Simulation summary

Within LDA, monoclinic Li$_8$Ba$_2$Bi$_3$Sb (Pm, No. 6) (remark: doubtful: it includes the strain energy of another functional's geometry) is found to have a ΔE$_{mix}$ vs. R$\bar{3}$m Li$_4$BaBi$_2$ and R$\bar{3}$m Li$_4$BaSb$_2$ of 0.765 meV/atom.